Computed values

## (101)-oriented tetragonal Co2TlSe2 surface (space group I4/mmm), 3.6 Å slab
hybrid DFT (HSE06) results
remark: doubtful
magnetization M: 0.95 Bohr magnetons per atom

## SmOF (space group Pnma), (010) surface, 5.6 Å film
DFT (PBEsol) results
magnetization M: 1.67 Bohr magnetons per atom

## Sc2Mn3Cd4 (space group Fmmm)
DFT (PBEsol) results
remark: doubtful: it relaxed to a cell whose proportions differ from the given one's by over 8%
magnetization M: 0.24 Bohr magnetons per atom

## (110)-oriented tetragonal Mn2CoZn surface (space group P4mm), 8.0 Å slab
DFT (r2SCAN) results
magnetization M: 1.90 Bohr magnetons per atom

## Mn2Ag2AlS6 (space group C2/m)
DFT (PBEsol) results
magnetization M: 0.45 Bohr magnetons per atom

## (101)-oriented tetragonal Hf3FeRh2 surface (space group P4/mmm), 11.9 Å slab
DFT (PBEsol) results
magnetization M: 0.05 Bohr magnetons per atom

## (100)-oriented monoclinic Ni5O8 surface (space group C2/m), 13.5 Å slab
DFT (PBEsol) results
remark: not the ground state
magnetization M: 0.24 Bohr magnetons per atom

## UCu2Si2 (space group I4/mmm), (100) surface, 5.8 Å film
DFT (LDA) results
magnetization M: 0.47 Bohr magnetons per atom

## (100)-oriented orthorhombic Ir3Co surface (space group Imm2), 8.1 Å slab
HSE12s results
magnetization M: 0.94 Bohr magnetons per atom

## monoclinic MnAuO3 (space group P21/m)
r²SCAN+rVV10 results
remark: not the ground state
magnetization M: 0.80 Bohr magnetons per atom

## rock salt thulium arsenide (space group Fm-3m)
DFT (r2SCAN) results
magnetization M: 0.89 Bohr magnetons per atom

## orthorhombic BaLaVO4 (space group Cmcm)
HSEsol results
magnetization M: 0.29 Bohr magnetons per atom

## monoclinic BaCuNiF6 (space group C2)
DFT (LDA) results
magnetization M: 0.33 Bohr magnetons per atom

## monoclinic FeBi2SnO6 (space group P21/c)
DFT (r2SCAN) results
magnetization M: 0.40 Bohr magnetons per atom

## (110)-oriented tetragonal RhPd4Ni4 surface (space group I4/mmm), 16.8 Å slab
DFT (PBEsol) results
magnetization M: 0.60 Bohr magnetons per atom

## orthorhombic Fe2Co (space group Fmmm)
DFT (LDA) results
magnetization M: 2.30 Bohr magnetons per atom